Simulation summary

compound; symmetry; system; theory; result
scandium yttrium lutetium oxide Sc2YLuO6; #6; -; PBE0; calculated bandgap 5.46 eV
Fe-Co-Pt-Ni compound Fe4Co2PtNi; #38; -3.6% [100] uniaxial strain, lateral dimensions fixed; DFT-PBE; net magnetization 1.87 Bohr magnetons per atom
tantalum vanadium oxide TaVO5; #107; 2 GPa; DFT-PBEsol; "a 5.083 Å; c 9.076 Å; ρ 4.417 g/cm³; mean nearest-neighbor separation 1.790 Å; minimum first-shell coordination distance d_min of Ta 1.868 Å; maximum distance from Ta to its first-shell neighbors 1.918 Å"
indium gallium aluminum nitride In4Ga3AlN8; #81; -; DFT-PBEsol; calculated bandgap 0.58 eV